Computed values

CrPtAs in P$\bar{6}$2m, #189, on the lattice of CrNiAs
functional: r2SCAN
density of states within about 0.2 eV of the Fermi level: 0.212 states/eV per atom
spin polarisation near the Fermi level: -22.27 %
largest spin moment on one atom: 3.095 μB

Fe$_{3}$PtNi$_{3}$ in R3m, #160, +2.4% biaxial strain in the (0001) plane
functional: PET-OMat-S (machine-learned potential)
energy relative to the unstrained cell: 12.61 meV/atom
mean in-plane stress, positive in tension: 6.593 GPa

Ti$_{2}$VCu$_{3}$ in P3m1, #156
functional: PET-OMat-S (machine-learned potential)
energy of formation: 0.13 eV per atom

Ca$_{2}$GeO$_{4}$ in P2$_{1}$/c, #14
functional: rigid-ion Morse (force field)
bulk modulus: 69 GPa

GaB$_{5}$N$_{3}$P$_{3}$ in Amm2, #38, at 1 GPa
functional: PBE+D3(BJ)
longest distance from P to its first shell of neighbours: 1.985 Å
change in volume: -3.265 %

NbWS$_{4}$, sheet, +1% uniaxial strain in its plane, at right angles to a shortest lattice vector
functional: LDA
work function: 6.21 eV

Ag$_{3}$Cu$_{3}$NAs in Pmmm, #47
functional: PBE
volume: 23.0 Å³ per atom

ZrFePdSi$_{2}$ in I$\bar{4}$m2, #119
functional: PET-OMat-S (machine-learned potential)
volume: 14.8 Å³ per atom